r²SCAN predicts that Ga on Al's site next to Ge on Al's site in wurtzite AlN (space group P63mc) (charge +1) has an atoms-in-molecules (AIM) charge of one aluminum atom 3.9 Å from the defect's center of 2.41 e, an Al Bader charge averaged over 2 atoms located 4.1 Å from the center of the defect of 2.41 e, an atoms-in-molecules (AIM) charge of one nitrogen atom 4.4 Å from the defect's center of -2.41 e, an Al Bader charge averaged over 2 atoms located 4.4 Å from the center of the defect of 2.41 e and an atoms-in-molecules (AIM) charge of one aluminum atom 4.5 Å from the defect's center of 2.42 e.